At the r2SCAN level, Rh migration by the vacancy mechanism in Al in Fm-3m (on Al's site, paired with a vacancy of Al) shows a local magnetic moment on Rh in the most stable configuration of 0 Bohr magnetons, a defect relaxation volume in the ground state of -11.3 Å^3 and a minimum Rh-Al distance in the ground state of 2.65 Å. According to r2SCAN, rhodium hopping between interstitial positions in MoSi₂ (molybdenum disilicide) in #139 has a magnetic moment of Rh at the transition state of 0 Bohr magnetons, a transition-state relaxation volume of 26.5 Å^3, a minimum Rh-Si distance at the transition state of 2.13 Å and a minimum Rh-Mo distance at the transition state of 2.44 Å.